Task: estimate the r2SCAN result for BAs (#216) (relaxed [111] tensile loading at a fixed hydrostatic pressure of 8 GPa, with the pressurized crystal as the stress and strain reference).
Answer: lowest phonon frequency (over a small supercell's wavevectors without the translations, negative if imaginary, at 15% tensile strain) 4.50 THz

Q: What does r2SCAN give for HfB2 (P6/mmm) (AlB2-type structure, in shear on (0001) along [1-100], other stresses relaxed)?
A: The lowest phonon frequency (over a small supercell's wavevectors without the translations, negative if imaginary, at 14% shear strain) is 2.98 THz and the lowest phonon frequency (over a small supercell's wavevectors without the translations, negative if imaginary, at 21% shear strain) is 1.69 THz.

Task: estimate the r2SCAN result for BeSe (#216) ([110] tensile deformation with full transverse and shear relaxation).
Answer: lowest phonon frequency (over a small supercell's wavevectors without the translations, negative if imaginary, at 20% tensile strain) 1.96 THz

Q: What does r2SCAN give for ZrAl3 (#139) (D0_23, relaxed tension along [100]) (remark: past the first instability in r2SCAN)?
A: The lowest phonon frequency (over a small supercell's wavevectors without the translations, negative if imaginary, at 12.5% tensile strain) is -0.39 THz, the lowest phonon frequency (over a small supercell's wavevectors without the translations, negative if imaginary, at 15% tensile strain) is -1.06 THz and the lowest phonon frequency (over a small supercell's wavevectors without the translations, negative if imaginary, at 17.5% tensile strain) is -1.13 THz.

Task: estimate the r2SCAN result for TaN (#189) (ε-phase, shear on the (11-20) plane in the [0001] direction, all other stresses relaxed).
Answer: lowest phonon frequency (over a small supercell's wavevectors without the translations, negative if imaginary, at 17.5% shear strain) 3.20 THz

Task: estimate the r2SCAN result for ZrN (Fm-3m) (in tension along [111], other stresses relaxed) (remark: past the first instability in r2SCAN).
Answer: lowest phonon frequency (over a small supercell's wavevectors without the translations, negative if imaginary, at 20% tensile strain) -2.28 THz, lowest phonon frequency (over a small supercell's wavevectors without the translations, negative if imaginary, at 22.5% tensile strain) -4.89 THz, lowest phonon frequency (over a small supercell's wavevectors without the translations, negative if imaginary, at 25% tensile strain) -6.64 THz and lowest phonon frequency (over a small supercell's wavevectors without the translations, negative if imaginary, at 37.5% tensile strain) -11.79 THz

Task: estimate the r2SCAN result for Pd2Al3 (#164) (D5_13, tensile loading in the [2-1-10] direction under uniaxial stress).
Answer: lowest phonon frequency (over a small supercell's wavevectors without the translations, negative if imaginary, at 10% tensile strain) 1.87 THz and lowest phonon frequency (over a small supercell's wavevectors without the translations, negative if imaginary, at 12.5% tensile strain) 1.25 THz

Task: estimate the r2SCAN result for AlAs (#216) (relaxed [111] tensile loading at a fixed hydrostatic pressure of 4 GPa, with the pressurized crystal as the stress and strain reference).
Answer: lowest phonon frequency (over a small supercell's wavevectors without the translations, negative if imaginary, at 17.5% tensile strain) 2.42 THz

Q: What does r2SCAN give for TiB2 (#191) (AlB2 prototype, [10-10] tensile loading, all other stresses zero)?
A: The lowest phonon frequency (over a small supercell's wavevectors without the translations, negative if imaginary, at 12.5% tensile strain) is 6.29 THz.

Q: What does r2SCAN give for NiAl3 (Pnma) (cementite-type structure, axes c < a < b, in shear on (110) along [001], other stresses relaxed)?
A: The lowest phonon frequency (of the zone-centre optical modes, negative if imaginary, at 12.2% shear strain) is 2.74 THz.

Q: What does r2SCAN give for ZrO2 (#14) (baddeleyite structure, a < b < c, β = 99°, (011)[100] shear, all other stress components relaxed)?
A: The lowest phonon frequency (of the zone-centre optical modes, negative if imaginary, at 14% shear strain) is 3.84 THz.

Q: What does r2SCAN give for ZnS (#216) ([100] tensile deformation with full transverse and shear relaxation) (remark: past the first instability in r2SCAN)?
A: The lowest phonon frequency (over a small supercell's wavevectors without the translations, negative if imaginary, at 32.5% tensile strain) is -2.54 THz, the lowest phonon frequency (over a small supercell's wavevectors without the translations, negative if imaginary, at 35% tensile strain) is -4.07 THz, the lowest phonon frequency (over a small supercell's wavevectors without the translations, negative if imaginary, at 37.5% tensile strain) is -5.17 THz, the lowest phonon frequency (over a small supercell's wavevectors without the translations, negative if imaginary, at 40% tensile strain) is -6.09 THz and the lowest phonon frequency (over a small supercell's wavevectors without the translations, negative if imaginary, at 45% tensile strain) is -7.59 THz.

Task: estimate the r2SCAN result for WC (#187) (WC structure, strained along the (0001) normal, in-plane lattice vectors fixed).
Answer: lowest phonon frequency (over a small supercell's wavevectors without the translations, negative if imaginary, at 12% tensile strain) 2.89 THz